compound; symmetry; case; theory; remark; electron affinity [eV]; expt.
(110)-oriented rock salt barium sulphide surface; -; 9.1 Å thick film; PBE+D3(BJ); -; 1.77; BaS (cubic, Fm-3m): electron affinity = 0.84 eV (800 K)
GeSb2Te4 (GST-124); -; sheet; HSE06@PBE; doubtful; 4.04; -
tetragonal AgI; P4/nmm; sheet, 1 layer; r2SCAN+rVV10; -; 3.51; -
(010)-oriented In3GaN4 surface; Cm, #8; 5.2 Å thick film; PBEsol+D3(BJ); -; 4.64; -
LiIO3; P63; (10-10) surface, 4.7 Å film; GGA-PBEsol; -; 2.06; -
(110)-oriented LiSi2N3 surface; Cmc2_1, #36; 13.8 Å thick film; WC; -; 1.76; -
(11-20)-oriented hexagonal tungstic oxide surface; P6/mmm, #191; 8.7 Å thick film; GGA-PBEsol; -; 6.27; WO3 (P21/c): electron affinity = 6.4 eV
(001)-oriented rock salt silver(I) chloride surface; -; 8.4 Å thick film; r²SCAN; -; 4.12; AgCl (Fm-3m): electron affinity = 3 eV
Mo2S3Te; -; sheet; WC; doubtful; 4.52; -
In2SeS; P3m1, #156; sheet, 3 monolayers; HSE06@PBE; doubtful; 4.65; -
(11-20)-oriented MgZn3O4 surface; P3m1, #156; 6.4 Å thick film; LDA; -; 4.33; -
CdGeN2 (cadmium germanium nitride); -; (11-20) film, thickness ≈ 8 Å, indices referred to the ordered cell, Pb substituted for the outermost Cd; HSEsol; -; 3.97; -